DFT results

When the Gaᵢ defect in Sr₂Zr₇O₁₆ in R-3 is calculated with r²SCAN, against HSE06's band edges, the defect's deepest level, from the nearer band edge is 2.06 eV.
We ran r2SCAN on the (112) surface of T1-Mo₅Si₃ and found that its work function is 4.20 eV.
When the (001) surface of Li2W2O7 in P-1 is calculated with r2SCAN, the ionization potential is 8.54 eV.
We ran r²SCAN+U on MnHfF₆ in Fm-3m and found that its net moment is 0.00 μB per atom.
When Gd₂NiRu₃ in P6₃/mmc is calculated with r2SCAN, the density is 10.83 g/cm³, the energy above competing phases is 31 meV/atom, the cohesive energy is 5.53 eV/atom and the states at Fermi level is 0.70 per eV per atom.
When Bi₂WO₆ in Aea2 is calculated with G0W0@r²SCAN, the calculated band gap by G0W0 is 3.43 eV.
We ran r2SCAN on ZrMn₂ in R-3m and found that its mean surface energy of the equilibrium shape is 1.894 J/m², its share of the equilibrium shape on its main form of face is 33 %, its flatness of the equilibrium shape is 1, its elongation of the equilibrium shape is 1.06, its sphericity of the equilibrium shape is 0.96 and its formation energy of a 5 nm particle is 0.107 eV per atom.
When the (110) surface of Mg4Al in Immm is calculated with r²SCAN+rVV10, the work function is 3.79 eV.
We ran r2SCAN on CuHgInTe₃ in Cm and found that its calculated band gap is 0.00 eV.
We ran RPBE on the (001) surface of SrCaSn2 in Pmma (remark: on the Sr side of (001), next to Sn and Sr) and found that its barrier to splitting gaseous H2 in RPBE is 0.82 eV, its transition-state energy for splitting H2 in RPBE is 0.82 eV and its energy of H2's fragments side by side in RPBE is 0.34 eV.
We ran r2SCAN on pyrochlore iridate Y₂Ir₂O₇ and found that its shear modulus is 94 GPa and its Young's modulus is 247 GPa.
When HfSnO₃ in Amm2 is calculated with r²SCAN+rVV10, the volume is 14.1 Å³ per atom.
When the (31-2) surface of TiNb4C4 in C2/m is calculated with RPBE, the adsorption energy of O by RPBE is -1.44 eV.
We ran r2SCAN on α-quartz GeO2 in P3121 and found that its net moment is 0.00 μB per atom.
When the (110) surface of Y₃AlS₆ in Cmc2₁ is calculated with r²SCAN+rVV10, the surface energy is 0.77 J/m².
When Ag₂BeSnS₄ in I-4 is calculated with DD-RSH-CAM with spin-orbit coupling, the calculated excess of the least direct gap over the band gap by DD-RSH-CAM is 0.00 eV.
We ran the RPA on formation and cohesion (on r²SCAN's orbitals) on Hf₃ZrN in Cm (remark: from hcp Zr) and found that its formation energy by the RPA is -0.74 eV per atom.
We ran r²SCAN+rVV10 on a neutral In vacancy in La2InTe in R-3m and found that its change of the net moment by a vacancy is 0.00 μB.
When Os₃Ge₇ in Im-3m is calculated with r2SCAN, the mean energy of a set of vacancies is 1.51 eV.
We ran r2SCAN on ZnZrF₆ in R-3 and found that its calculated band gap is 6.63 eV.
We ran r²SCAN+rVV10 on the (10-10) surface of ScHfN₂ in P6₃/mmc and found that its surface energy is 2.12 J/m².
We ran r²SCAN+rVV10 on Ag5Cd8 in I-43m and found that its bulk modulus is 88 GPa.
When ZrAsS in P4/nmm is calculated with r²SCAN+rVV10, the density is 6.02 g/cm³, the energy above competing phases is 123 meV/atom, the cohesive energy is 5.35 eV/atom and the states at Fermi level is 0.40 per eV per atom.
We ran HSE06 on CuCrAs₂S₆ in C2 and found that its calculated least direct gap is 1.83 eV.